First-principles data

Within r2SCAN ΔSCF on r2SCAN+rVV10 geometries, a Ti atom (bonded to 4 O, and to 3 O of the surface) of intact adsorbed Ti(OMe)4 on bare α-Al2O3(0001) (coverage 0.73 per nm²) (remark: not checked against measurements; less sure, as electrons probably drifted into a level that the hole pulls down; less sure for a transition metal in a compound) is found to have a core-level Ti 2p3/2 binding-energy shift (relative to Ti bonded to 4 O in gaseous Ti(OMe)4) of 0.84 eV and a final-state (screening) part of the Ti 2p3/2 shift (relative to Ti bonded to 4 O in gaseous Ti(OMe)4) of -1.69 eV.